DFT results

1. Ti3Ir2PdZnIn2 (Amm2): r2SCAN reflectance at 589 nm 55.87 %, refractive index at 589 nm 3.608, extinction coefficient at 589 nm 3.387, refractive index at 193 nm 1.294, extinction coefficient at 193 nm 2.083
2. AgAlS2 (silver aluminum disulfide) (P3m1, No. 156), Ca_Ag center, 25% Ca doping: LDA reflectance at 589 nm 22.11 %, refractive index at 589 nm 2.768, extinction coefficient at 589 nm 0.136, refractive index at 193 nm 2.164, extinction coefficient at 193 nm 2.061
3. kesterite Cu2ZnGeTe4, Cd_Cu center (site 2 of 2), 25% Cd doping: PBEsol reflectance at 589 nm 35.85 %, refractive index at 589 nm 3.585, extinction coefficient at 589 nm 1.155, refractive index at 193 nm 1.320, extinction coefficient at 193 nm 2.243
4. Al1 Cu4 Ga1 Y1 (I-4m2, No. 119): PBEsol reflectance at 589 nm 55.33 %, refractive index at 193 nm 1.142, extinction coefficient at 193 nm 1.906